We ran PET-OMAD-S+D3(BJ) (machine-learned potential) on Cu2MgI4 (Cmmm, #65) and found that its bulk modulus K is 47 GPa. We ran PBEsol+DMFT on CoB (Pnma) (-0.75% biaxial strain in the (100) plane) and found that its largest local d moment surviving at long times in the paramagnet is 0.057 Bohr magnetons, its maximum short-time (τ = 0) d-shell moment is 1.403 Bohr magnetons and its quasiparticle mass enhancement factor m*/mb is 1.281.